Simulation summary

CuGeSbTe (R3m), +3.6% shear strain between [0001] and [11-20] by DFT-PBEsol → calculated band gap 0.00 eV
RuPb2 (I4/mcm), at 6 GPa by rev-vdW-DF2 → calculated band gap 0.00 eV
Ba2TaNbO6 (Fm-3m) by DFT-HSE06 → calculated band gap 0.00 eV
ScZnGaSi (Pmmm) by mBEEF → calculated band gap 0.00 eV
SrAg2PbCl6 (R-3), at 4.5 GPa by evGW0@r²SCAN → calculated band gap 5.06 eV
RbNaLi2Se2 (P4mm), on the lattice of RbNaLi2S2 by DFT-HSE06 → calculated band gap 3.06 eV
SrMgIn2Zn2 (P-3m1) by DFT-HSE06 → calculated band gap 0.00 eV
V2MoCr (Fm-3m), +1.5% uniaxial strain along [110] by DFT-HSE06 → calculated band gap 0.00 eV
LiCaCoH6 (F-43m) by PBE0 → calculated band gap 5.23 eV
Rb2AuF (Cmcm) by MGGAC → calculated band gap 0.31 eV
Fe3Co4Ge (P4/mmm), at 2 GPa by DFT-HSE06 → calculated band gap 0.00 eV
Sc3Os2Au (P4/mmm) by r²SCAN+SOC → calculated band gap 0.00 eV
hafnium disilicide (Cmcm), on the lattice of NbSi2 by DFT-HSE06 → calculated band gap 0.00 eV [experiment: unstrained HfSi2 (Cmcm): band gap = 0 eV (metallic, no gap)]
chromium monosilicide (P213) by DFT-PBEsol → calculated band gap 0.00 eV [experiment: band gap = 0 eV (metallic, no gap)]
TaAg2In (P4mm), on the lattice of ZrAg2In by DFT-PBEsol → calculated band gap 0.00 eV
quartz-type aluminium arsenate, +1.5% biaxial strain in the (0001) plane, other dimensions held by optB86b-vdW → calculated band gap 4.28 eV
Y2C3N6 (C2/m), -1.5% biaxial strain in the (001) plane by DFT (LDA) → calculated band gap 2.26 eV
Al5NAsP2Sb (Cm) by DFT-r2SCAN → calculated band gap 0.00 eV
MgTi5 (P-6m2) by DFT-HSE06 → calculated band gap 0.00 eV
Pb3Sn2S3Se2 (R3m), at 1 GPa by rSCAN → calculated band gap 0.15 eV
LaO2 (Immm) by mTASK → calculated band gap 4.77 eV
Ba2ZnWO6 (Fm-3m) by DFT-HSE06 → calculated band gap 4.59 eV
CoRu3Ni4 (P4/mmm) by TASK → calculated band gap 0.00 eV
Cd3Sn2Se4Te (R3m), on the lattice of Pb3Sn2Se4Te by DFT-PBEsol → calculated band gap 0.00 eV
Ga2BAs3 (Imm2), on the lattice of Ga2BP3 by DFT (LDA) → calculated band gap 0.38 eV
ZrTi4HfN6 (P3m1) by optPBE-vdW → calculated band gap 0.00 eV
CV2 (P-3m1), +2.4% uniaxial strain along [11-20] by DFT-HSE06 → calculated band gap 0.00 eV [experiment: unstrained VC0.5 (alloy, orthorhombic, Pbcn): band gap = 0 eV (a metal, no gap)]
D022 VPd3 by DFT-HSE06 → calculated band gap 0.00 eV
ZnAl2SiN4 (I-42m), on the lattice of ZnAl2GeN4 by DD-RSH-CAM → calculated band gap 5.36 eV
Nb4CuSn (I422), on the lattice of Nb4CuGa by WC → calculated band gap 0.00 eV
IrPt2Ni (Pmmm) by DFT-PBEsol → calculated band gap 0.00 eV
In2Al5As4Sb3 (R3m) by DFT-PBEsol → calculated band gap 0.00 eV